intermetallic Mn2Pd3(105) (space group #139) (slab: large) was studied in RPBE, where its RPBE ΔE_ads(*H) equals -0.29 eV, its RPBE ΔE_ads(*S) equals -1.49 eV and its RPBE adsorption energy of H relative to that of S equals 1.20 eV.
Within DFT-r2SCAN, intermetallic V4Ru5Zn (space group #123) (remark: the magnetic order is undecided) is found to have a net spin moment of 0.15 μ_B/atom.
CsCuZrSe3 (space group Cmcm) was studied in DFT-r2SCAN, where its rigidity modulus equals 24 GPa and its Young modulus equals 59 GPa.
Within DFT-r2SCAN, intermetallic LiPtBi (space group #216) is found to have a ρ of 10.75 g/cm^3, an energy relative to the most stable decomposition products of 32 meV atom⁻¹, a cohesive energy of the solid of 3.64 eV atom⁻¹ and a Fermi-level density of states of 0.46 per eV per atom.